Computed values

CuCo<sub>3</sub>Pd<sub>4</sub>O<sub>8</sub> in R-3m, No. 166 / CHGNet 0.3.0 (machine-learned potential) / shear modulus (Hill average): 26.36 GPa / Young's modulus (Hill average): 74.96 GPa / elastic constant C11: 185.4 GPa / elastic constant C12: 119.6 GPa / elastic constant C13: 143.9 GPa / elastic constant C33: 328.4 GPa
ZnAuGe in F-43m, No. 216, Hg replacing Au (HgAu), 1 out of 8 / r²SCAN (remark: doubtful) / substitution energy: 0.94 eV
AlCo<sub>4</sub>La in P-6m2, No. 187 / r²SCAN / lattice constant a: 5.223 Å / lattice constant c: 3.850 Å
W<sub>4</sub>NbZr in F-43m, No. 216, neutral missing W atom (VW), 24-atom host supercell / r²SCAN / mean outward shift of the defect site's first shell of neighbours: -0.101 Å / largest shift of a host atom: 0.108 Å
(100)-oriented CdLiCsTe<sub>2</sub> surface in I-4m2, No. 119, film thickness 4.6 Å / N12-SX / theoretical band gap: 2.82 eV
anti-rutile dititanium nitride, Ce replacing Ti (CeTi), dopant: Ce, 6.25% / r²SCAN / lattice constant a: 5.009 Å / lattice constant c: 3.062 Å / mean distance from the doped site to its 3 nearest neighbours: 2.319 Å / change in volume per atom: 4.333 %
Al<sub>2</sub>Ga<sub>6</sub>P<sub>3</sub>As<sub>5</sub> in Pm, No. 6, neutral Ga on the Al site (GaAl) (site 1 of 2), 32-atom host supercell / HSE / theoretical widest gap near the Fermi level: 1.906 eV / theoretical gap between filled and empty levels: 1.906 eV
Pt<sub>8</sub>Fe<sub>2</sub>Mn in C2/m, No. 12 / MACE-MPA-0 (machine-learned potential) / lowest optical phonon at the zone centre (negative if imaginary): 71.35 cm⁻¹
15R-zinc sulfide / r²SCAN / lattice constant a: 3.808 Å / lattice constant c: 46.72 Å / density: 4.138 g/cm³ / mean distance to the nearest neighbour: 2.332 Å / shortest distance between two atoms: 2.332 Å [experimental value: a = 3.82, c = 46.8 Å (15R, hexagonal axes); ZnS (phase not stated): density = 4.079 g/cm³ (300 K)]
AlCuNi<sub>2</sub> in I-4m2, No. 119 / r²SCAN / volume: 11.3 Å³ per atom
(100)-oriented InAu<sub>8</sub> surface in C2/m, No. 12, film thickness 12.9 Å / r²SCAN (remark: doubtful) / density of states within about 0.2 eV of the Fermi level: 0.314 states/eV per atom
(100)-oriented MoW<sub>3</sub>C<sub>4</sub> surface in Imm2, No. 44, film thickness 5.8 Å / GGA-PBEsol / theoretical band gap: 0.00 eV